First-principles data

According to PET-MAD-S 1.6 (machine-learned potential), Cs2Na2STe in P4mm, #99 (1/1 superlattice) has a heat of formation of -1.27 eV atom⁻¹.
According to PET-OMat-S (machine-learned potential), MoSiC2 in P63mc has a heat of formation of 0.26 eV atom⁻¹.